[DFT-HSE06] ordered In0.8Al0.2P0.2Sb0.8 (Imm2), (1 0 0) face, 6.7 Å thick film: electron affinity χ = 4.3 eV
[DFT-HSE06] LiCl, (110) film, about 12 Å thick, with Na for the outermost Li: electron affinity χ = 1.7 eV
[DFT-PBEsol] PbGe2F6 (C2/m), (0 1 0) face, 10.4 Å thick film: electron affinity χ = 2.4 eV
[HSE12s] Sn2TeS6 (P-31m), sheet, 2 layers: electron affinity χ = 4.8 eV
[DFT-HSE06] PbTe, (11-20)-oriented film, slab thickness of about 11 Å: electron affinity χ = 4.2 eV
[DFT-PBEsol] alpha-NaVO3 (C2/c), (110) surface, 13.8 Å film: electron affinity χ = 4.1 eV
[DFT-HSE06] AlBAs2 (R3m), (11-20) surface, 9.2 Å film: electron affinity χ = 4.3 eV
[DFT-HSE06] BaZnOS (Pca21), (1 0 0) face, 9.4 Å thick film: electron affinity χ = 1.7 eV